We ran TPSSh on PdPtAgS3 (C2/m, #12) and found that its ΔH_mix relative to Pd2AgS3 (P-3m1) and Pt2AgS3 (P-3m1) is -9.052 meV per atom.